Simulation summary

## monoclinic HfO2 (P21/c), W on Hf's site next to a vacancy of O, charge -2, spin 1, on the O site with 3 Hf at a mean 2.08 Å, about C1 symmetry, nucleus: W with 4 O at 2.06 to 2.18 Å and 2 Hf at 2.75 to 2.77 Å, part of the defect and with the most spin
PBEsol on HSE06 geometries results
remark: the ground state is unsure
net spin on the atom (in its Voronoi cell): 1.143 electrons